Computed values

A sheet of SnBi$_{2}$Te$_{4}$ (constrained to the GeBi$_{2}$Te$_{4}$ lattice) was studied in DFT-LDA, where its lowest optical phonon at the zone centre (negative if imaginary) equals 28.92 cm⁻¹.

AlB2N3 (space group Fmm2) (at 3 GPa) was studied in rVV10, where its lowest optical phonon at the zone centre (negative if imaginary) equals -77.24 cm⁻¹.

Within PET-OMAD-S (machine-learned potential), In5P4As (space group Cm) is found to have a lowest optical phonon at the zone centre (negative if imaginary) of 53.07 cm⁻¹.

Within DFT (PBEsol), NbAs (space group I41md) (+3.6% uniaxial strain along [001]) (remark: doubtful: the k-mesh, or the interpolation on it, may be too coarse) is found to have a lowest optical phonon at the zone centre (negative if imaginary) of 145.1 cm⁻¹.

Sb2SSeTe (space group R3m) (-2.25% biaxial strain in the (0001) plane) was studied in PET-MAD-S 1.6+D3(BJ) (machine-learned potential), where its lowest optical phonon at the zone centre (negative if imaginary) equals 43.75 cm⁻¹.

cubic CuAlCr$_{4}$S$_{8}$ (space group No. 216) (+0.75% (001) biaxial strain) was studied in DFT (PBE), where its lowest optical phonon at the zone centre (negative if imaginary) equals 117.6 cm⁻¹.

MgTiO3 (space group R-3) (on the lattice of CdTiO3) was studied in DFT (PBEsol), where its lowest optical phonon at the zone centre (negative if imaginary) equals 145.1 cm⁻¹, its mean electronic relative permittivity equals 4.675, its long-wavelength refractive index (mean over directions) equals 2.162 and its birefringence (extraordinary less ordinary index) equals -0.293. Experimentally, unstrained MgTiO3 (geikielite (hexagonal), R-3) has a refractive index of 2.19 (mean index).

tetragonal RuNi (space group No. 123) was studied in DFT (PBEsol), where its lowest optical phonon at the zone centre (negative if imaginary) equals 184.6 cm⁻¹.

ScAl3C3 (space group P63/mmc) (+0.5% uniaxial strain along [0001]) was studied in DFT (PBEsol), where its lowest optical phonon at the zone centre (negative if imaginary) equals 72.63 cm⁻¹.

Within PET-OMat-S+D3(BJ) (machine-learned potential), trigonal ordered InTe$_{0.5}$Se$_{0.25}$S$_{0.25}$ (space group No. 156) is found to have a lowest optical phonon at the zone centre (negative if imaginary) of 19.32 cm⁻¹.

V2TaNbO8 (space group Imm2) was studied in PET-OMat-S (machine-learned potential), where its lowest optical phonon at the zone centre (negative if imaginary) equals 96.16 cm⁻¹.

Within EAM (force field), tetragonal Fe$_{6}$CoPt (space group No. 123) is found to have a lowest optical phonon at the zone centre (negative if imaginary) of 102.1 cm⁻¹.